Computed values

* Al<sub>2</sub>InCaAs (space group #156), Zn<sub>Al</sub> defect (4-fold site), sublattice concentration 1/12: GGA-PBE energy of substitution -0.05 eV
* NbSn<sub>2</sub>TiS<sub>8</sub> (space group #156), Bi<sub>Sn</sub> defect (site 2 of 2), sublattice concentration 1/6: PBE+D3(BJ) energy of substitution 1.57 eV
* GaAuLi<sub>2</sub> (space group #216), Ge<sub>Ga</sub> defect, sublattice concentration 1/8: GGA-PBEsol energy of substitution 0.02 eV
* Al<sub>5</sub>Cu<sub>2</sub>Ag<sub>2</sub>Ni (space group #8), Sn<sub>Al</sub> defect (next to 4 Ag, 1 Cu and 1 Ni), sublattice concentration 1/15: GGA-PBEsol energy of substitution 0.69 eV
* TiTaCN (space group R3m), B substituting for C, 1 in 7: SevenNet-0 (machine-learned potential) energy of substitution 0.13 eV
* B20 CoSi (space group #198), Mn<sub>Co</sub> defect, sublattice concentration 1/16: GGA-PBE energy of substitution 0.57 eV
* α′-Ag3In (space group Pm-3m), Pb substituting for Ag, 1 in 24: r²SCAN (remark: doubtful) energy of substitution 0.65 eV
* IrTiO<sub>4</sub> (space group #65), In<sub>Ir</sub> defect, sublattice concentration 1/4: PET-OMAD-S (machine-learned potential) energy of substitution -1.70 eV
* SrH<sub>4</sub>O<sub>3</sub> (space group #26), Ba<sub>Sr</sub> defect, sublattice concentration 1/4: r²SCAN+rVV10 (remark: doubtful: it includes the strain energy of another functional's geometry) energy of substitution 0.41 eV
* WSeTe (space group #8), W-site vanadium (next to 1 Se and 5 Te), sublattice concentration 1/8: PBE+D3(BJ) energy of substitution -0.40 eV
* AlTaTiC (space group #164), In<sub>Al</sub> defect, sublattice concentration 1/8: optB88-vdW (remark: doubtful: it includes the strain energy of another functional's geometry) energy of substitution 0.58 eV
* Ca<sub>2</sub>AsCl (space group #156), S<sub>Cl</sub> defect, sublattice concentration 1/9: LAK (remark: doubtful: it includes the strain energy of another functional's geometry) energy of substitution 1.72 eV
* Ga<sub>2</sub>InPAs<sub>2</sub> (space group #156), Pb<sub>In</sub> defect, sublattice concentration 1/4: AM05 (remark: doubtful: it includes the strain energy of another functional's geometry) energy of substitution 1.35 eV
* Ta<sub>5</sub>Ge<sub>3</sub> (space group #69), Ga<sub>Ge</sub> defect (9-fold site), sublattice concentration 1/12: GGA-PBEsol (remark: doubtful: it includes the strain energy of another functional's geometry) energy of substitution 0.01 eV
* PbTaS<sub>2</sub> (space group #194), Bi<sub>Pb</sub> defect, sublattice concentration 1/8: GGA-PBEsol (remark: doubtful) energy of substitution 0.28 eV
* hcp Y (space group P63/mmc), La substituting for Y, 1 in 36: PET-OMat-S (machine-learned potential) energy of substitution 0.08 eV
* MoN2 (space group P63/mmc), V substituting for Mo, 1 in 8: GGA-PBE (remark: doubtful: it includes the strain energy of another functional's geometry) energy of substitution -0.31 eV
* pyrite-type HAlO<sub>2</sub>, F<sub>O</sub> defect, sublattice concentration 1/16: SevenNet-0 (machine-learned potential) energy of substitution 0.19 eV
* SiGe (space group #45), As<sub>Ge</sub> defect, sublattice concentration 1/16: r²SCAN (remark: doubtful: it includes the strain energy of another functional's geometry) energy of substitution 0.13 eV
* CrCl3, Ti substituting for Cr in a sheet, 1 in 8: GGA-PBE energy of substitution -1.77 eV
* orthorhombic SiS2 (space group Ibam), As substituting for S, 1 in 24: MACE-MPA-0+D3(BJ) (machine-learned potential) energy of substitution 1.87 eV
* PbZnPd<sub>6</sub> (space group #123), Cd<sub>Pb</sub> defect, sublattice concentration 1/4: LDA (remark: doubtful: it includes the strain energy of another functional's geometry) energy of substitution -0.06 eV
* Sn<sub>3</sub>S<sub>5</sub>Se (space group #156), Cl<sub>S</sub> defect (site 1 of 5), sublattice concentration 1/20: PBE+D3(BJ) energy of substitution -0.33 eV
* SnSi2CGe2 (space group P1), Al substituting for Sn (next to 2 C and 2 Ge), 1 in 6: PET-OMAD-S (machine-learned potential) energy of substitution -0.84 eV
* In4P3As (space group R3m), Ga substituting for In (site 4 of 4), 1 in 16: GGA-PBE energy of substitution -0.13 eV
* Ge<sub>3</sub>Si<sub>3</sub>N<sub>8</sub> (space group #5), B<sub>Ge</sub> defect (site 1 of 2), sublattice concentration 1/6: GGA-PBE energy of substitution -0.18 eV
* GaAs, Pb<sub>Ga</sub> defect, sublattice concentration 1/16: GGA-PBE (remark: doubtful) energy of substitution 1.59 eV
* AlInO<sub>3</sub> (space group #155), Pb<sub>In</sub> defect, sublattice concentration 1/8: GGA-PBE (remark: doubtful: it includes the strain energy of another functional's geometry) energy of substitution 2.63 eV
* Zn<sub>2</sub>NiPd (space group #47), Au<sub>Pd</sub> defect, sublattice concentration 1/8: AM05 (remark: doubtful: it includes the strain energy of another functional's geometry) energy of substitution 0.71 eV
* MoAlB (space group C2/c), Pb substituting for Al, 1 in 10: PET-MAD-S 1.6 (machine-learned potential) energy of substitution 3.19 eV
* GeSi<sub>7</sub> (space group #146), As<sub>Ge</sub> defect, sublattice concentration 1/4: MACE-MPA-0 (machine-learned potential) energy of substitution -0.14 eV
* Hf<sub>2</sub>ZrBa<sub>3</sub>O<sub>9</sub> (space group #123), Nb<sub>Hf</sub> defect, sublattice concentration 1/4: r²SCAN energy of substitution 3.19 eV